At the GGA-PBEsol level, AlIn2P2As in #119 shows a mh* (harmonic average over directions) of 0.158 m0, a shear modulus (VRH average) of 33.41 GPa, an isotropic Young's modulus in the Voigt–Reuss–Hill (VRH) scheme of 86.29 GPa, an elastic tensor component C11 of 122.4 GPa and an elastic tensor component C12 of 32.46 GPa.